With HSE06, we obtain for Mg substituting for Al complexed with Zn substituting for Al in alpha-Al$_2$O$_3$ (charge 0, spin 1, about C1 symmetry) a spin population summed over all Al atoms of -0.03 electrons, a spin population summed over all Mg atoms of 0.00 electrons, a spin population summed over all O atoms of 1.89 electrons and a spin population summed over all Zn atoms of 0.14 electrons.

With PBEsol on HSE06 geometries, we obtain for Au substituting for Al in AlN (charge +1, spin 3/2, about C3v symmetry) a spin population summed over all Al atoms of 0.14 electrons, a spin population summed over all Au atoms of 0.80 electrons and a spin population summed over all N atoms of 2.07 electrons.